Simulation summary

Compound & Symmetry & Functional & Result & experimental value \\
\hline
Ag₄BaTe₃ & P4/mmm & r²SCAN+rVV10 & ρ 7.28 g/cm3; signed distance to the hull of all other phases (positive above) 47 meV atom⁻¹; energy of cohesion 3.36 eV atom⁻¹ & - \\
Mo₃N₂ & Immm & r²SCAN+rVV10 & ρ 9.50 g/cm3; signed distance to the hull of all other phases (positive above) 64 meV atom⁻¹; energy of cohesion 5.95 eV atom⁻¹; total DOS at the Fermi energy 0.41 per eV per atom & - \\
Cu₆Ge & R3̄ & r2SCAN & ρ 9.02 g/cm3; signed distance to the hull of all other phases (positive above) 9 meV atom⁻¹; energy of cohesion 3.88 eV atom⁻¹; total DOS at the Fermi energy 0.24 per eV per atom & - \\
LiSiBO₄ & I4̄ & r²SCAN+rVV10 & ρ 2.80 g/cm3; signed distance to the hull of all other phases (positive above) -12 meV atom⁻¹; energy of cohesion 6.23 eV atom⁻¹ & - \\
GaSrLiN₂ & P2₁/c & r2SCAN & ρ 4.88 g/cm3; signed distance to the hull of all other phases (positive above) 11 meV atom⁻¹; energy of cohesion 3.90 eV atom⁻¹ & GaSrLiN2 (monoclinic): density = 4.914 g/cm³ (173 K, calculated from X-ray cell) \\
ordered Hf₀.₅Ti₁.₅N & Amm2 & r2SCAN & ρ 7.42 g/cm3; signed distance to the hull of all other phases (positive above) 30 meV atom⁻¹; energy of cohesion 6.40 eV atom⁻¹; total DOS at the Fermi energy 0.45 per eV per atom & - \\
Hf₅C₄O & I4/m & r2SCAN & ρ 12.86 g/cm3; signed distance to the hull of all other phases (positive above) 7 meV atom⁻¹; energy of cohesion 8.03 eV atom⁻¹; total DOS at the Fermi energy 0.19 per eV per atom & - \\
Zn₂Na₂Se₃ & C2/c & r2SCAN & ρ 4.22 g/cm3; signed distance to the hull of all other phases (positive above) 4 meV atom⁻¹; energy of cohesion 2.85 eV atom⁻¹ & - \\